Computed values

Task: estimate the EAM (force field) result for trigonal MoPt2Au2 in P-3m1 (remark: without LO-TO splitting).
Answer: top optical phonon 189 cm⁻¹